Calculated properties

Si(100)-(2×1), with one Br on each dimer atom, recoil ejection of Si from the surface, kick along the outward normal to the Si atom, which has 4 Si-Si bonds to the surface and lies 3.31 Å below the highest atom, 1.18 nm² cell at 0 K, one trajectory after a recoil of 17.93 eV by r2SCAN molecular dynamics => peak pull-back force F_max(Si) 6.49 eV/Å, outward z-displacement of Si at max. force 2.66 Å, polar angle of the outgoing velocity as the Si comes free 42 °, kinetic energy of the outgoing silicon atom transverse to the surface normal as it comes free 1.30 eV, E_kin of the slab at the instant the ejected Si clears the surface 2.12 eV, maximum atomic displacement in the slab as the Si atom clears the surface 1.35 Å
the gas-phase protolysis SiH(CH3)3 + CH3CH2OH → Si(CH3)3(OCH2CH3) + H2 by transition-state theory with Eckart tunneling on PBE0-D3(BJ)//ωB97X-D3(BJ) (remark: the same calculation in ωB97M-V missed its lab check on rates) => log10 k at 100 °C (high-pressure limit, k in cm³ molecule⁻¹ s⁻¹) -33.3, log10 k at 200 °C (high-pressure limit, k in cm³ molecule⁻¹ s⁻¹) -29.3, log10 k at 300 °C (high-pressure limit, k in cm³ molecule⁻¹ s⁻¹) -26.8, log10 k at 400 °C (high-pressure limit, k in cm³ molecule⁻¹ s⁻¹) -24.9
α-cristobalite SiO2(101) with 4.9 single silanols per nm², C atom (in C4H10GaO3; bonded to 2 H, O and C) of the adsorbed product of the step O-GaEt2* + O3 → O-GaEt(OOOEt)* (earlier: GaEt3 binds at O-H and loses Et as C2H6), coverage 0.61 per nm² by PBEsol ΔSCF on r2SCAN+rVV10 geometries (remark: its lab check passed, but had no case like this; the product may have lower forms) => BE(C 1s) relative to E_vac of the surface prior to adsorption (single-line experimental calibration) 291.32 eV
InN(0001) with co-adsorbed H on surrounding sites, reaction N2H4(g) + CH3* → N2H3* + CH4(g) (exchange with a surface group; the molecule's H atom bonds to the surface group's C atom, and the rest of the molecule stays on the surface) at a surface In atom, 75% H coverage of the top-layer atoms, H bonded to a neighbouring In, lateral cell area 1.30 nm² by rev-vdW-DF2//r2SCAN+rVV10 (remark: not checked against measurements) => precursor-state adsorption energy before reaction (negative = bound) -1.46 eV, E(adsorbed products) − E(separated reactants), before desorption -0.66 eV
Al3O3N in the amorphous state, reaction Al-N + H2 → Al-H + H-N of one molecule with one Al-N bond, at one 2.04 Å bond picked for a low transition state, with the attacked Al bonded to 1 O and 3 N, and the leaving N to 4 Al at angles of 107°, 110° and 112° to the bond, with the molecule beside it, before it reacts by r2SCAN+rVV10 (remark: a learned potential made the glass) => Al–N distance for the scissile bond (attacked to departing atom) 2.07 Å, r(Al_attacked–H_mol) for the molecule's attacking atom 2.54 Å, distance between the attacking H of the molecule and the transferred H 0.74 Å, N···H distance (leaving atom to transferred atom) 2.75 Å
amorphous phase of In-Ga-Zn-O with 1:3:6 cation stoichiometry, Zn atom (with a share of the trapped electrons; neighbours O at 1.91, 1.96 and 2.48 Å; nearest metal Ga at 2.51 Å; 1.54 Å from the defect) at an O vacancy holding one H (charge -1; as H on metal; the missing O was bonded to 1 In, 1 Ga and 2 Zn; nearest metals Zn at 1.5 Å, Ga at 1.7 Å, Zn at 2.0 Å, In at 2.6 Å and Ga at 3.5 Å) by HSE06 ΔSCF on r2SCAN geometries (remark: not checked against measurements; a learned potential made the glass; metals trap two of the electrons, and in HSE06 such forms are almost never as stable as charge +1; without the cell's charged background, about 0.2 eV higher per unit of positive charge) => XPS chemical shift ΔE_b of the Zn 2p level relative to its mean in the defect-free film 0.31 eV
pristine RuAl (110) facet, C atom (bonded to H and 2 C, and to Ru of the surface; one of 3 alike) of intact adsorbed CoCp2, adsorption density 1.00 nm⁻² by r2SCAN ΔSCF on r2SCAN+rVV10 geometries (remark: its lab check passed, but had no case like this; partly dissociated, with a bond stretched by over 18%; may be in another magnetic state; at best metastable, as a reacted form is lower) => C 1s core-level binding energy relative to E_F (calibrated against one experimental peak) 283.91 eV
CH3CCHCCH2_ads → CH3CCHCCH_ads + H_ads on aluminum-terminated NiAl(100) by rev-vdW-DF2 (remark: this method missed its lab check) => E_TS − E_IS, with the adsorbed reactant as initial state 1.06 eV